DFT results

| Formula | System | Functional | Nuclear quadrupole coupling constant C_Q of ⁷³Ge [MHz] | N↑ − N↓ in the atom's Voronoi cell [electrons] |
|---|---|---|---|---|
| hexagonal germanium(IV) oxide | V_Ge-Hf_Ge pair, charge -1, spin 1/2, about C1 symmetry, nucleus: Ge with 4 O at 1.73 to 1.85 Å, 2.73 Å from the atom with the most spin | PBEsol on HSE06 geometries | -26.2 | -0.001 |